DFT (LDA) predicts that Rb2TeBrCl5 in I4mm (remark: doubtful: the cell and its end members may not have kept one structure) has an energy of mixing from Rb2TeCl6 and Rb2TeBr6 in the Fm-3m structure of 3.579 meV/atom.